Within MACE-MPA-0+D3(BJ) (machine-learned potential), the (010) surface of KHO (P21/c) (7.9 Å film) is found to have a surface energy per unit area of 0.48 J m⁻².
Within AM05, Cd substituting for Ag in TiAg2 (P6/mmm) (1 in 18) is found to have a DOS near E<sub>F</sub> (about ±0.4 eV) of 0.783 states/eV per atom.